germanium ditelluride [I-42d] by HSE06 with spin-orbit coupling => HSE06+SOC band gap 0.70 eV, VBM spin splitting (HSE06) 52 meV, Rashba spin-orbit coupling parameter at the top of the valence band in HSE06 0.73 eV Å, fraction of the valence-band-edge spin texture along a single axis (HSE06) 50 %, HSE06 overall share of valence-band-edge spins along a single axis 50 %, HSE06 spin splitting at the conduction band minimum 0.000 meV; vs experimental value: GeTe2 (phase not stated): optical gap = 0.7 eV (film, crystallised by annealing at 200 C, 100 nm thick, Tauc plot)
α-cesium chloride [Pm-3m] by HSE06 with spin-orbit coupling => HSE06+SOC band gap 6.58 eV, spin-orbit split-off energy ΔSO (HSE06) 0.229 eV, VBM spin splitting (HSE06) 0.000 meV, Rashba spin-orbit coupling parameter at the top of the valence band in HSE06 0.00 eV Å, HSE06 spin splitting at the conduction band minimum 0.000 meV, Rashba parameter at the conduction band minimum (HSE06) 0.00 eV Å; vs experimental value: band gap = 8.3 eV (CsCl type, mostly low-temperature values)
Cs3Sb7 [Cm] by HSE06 with spin-orbit coupling => HSE06+SOC band gap 1.69 eV, VBM spin splitting (HSE06) 4 meV, Rashba spin-orbit coupling parameter at the top of the valence band in HSE06 0.10 eV Å, fraction of the valence-band-edge spin texture along a single axis (HSE06) 55 %, HSE06 overall share of valence-band-edge spins along a single axis 55 %, HSE06 spin splitting at the conduction band minimum 7 meV
platinum tetrabromide [I41/a] by HSE06 with spin-orbit coupling => HSE06+SOC band gap 2.05 eV, VBM spin splitting (HSE06) 0.000 meV, Rashba spin-orbit coupling parameter at the top of the valence band in HSE06 0.00 eV Å, HSE06 spin splitting at the conduction band minimum 0.000 meV, Rashba parameter at the conduction band minimum (HSE06) 0.00 eV Å, HSE06 VBM valley splitting 0.000 meV
ordered Sn0.5Ge0.5S [Cm] by HSE06 with spin-orbit coupling => HSE06+SOC band gap 1.58 eV, VBM spin splitting (HSE06) 27 meV, HSE06 spin splitting at the conduction band minimum 1 meV, Rashba parameter at the conduction band minimum (HSE06) 0.07 eV Å, HSE06 single-axis weight of the spin polarisation at the bottom of the conduction band 55 %, overall single-axis fraction of the CBM spin texture (HSE06) 54 %
cesium lead triiodide [R-3] by HSE06 with spin-orbit coupling => HSE06+SOC band gap 2.92 eV, VBM spin splitting (HSE06) 0.000 meV, Rashba spin-orbit coupling parameter at the top of the valence band in HSE06 0.00 eV Å, HSE06 spin splitting at the conduction band minimum 0.000 meV, Rashba parameter at the conduction band minimum (HSE06) 0.00 eV Å, HSE06 VBM valley splitting 0.000 meV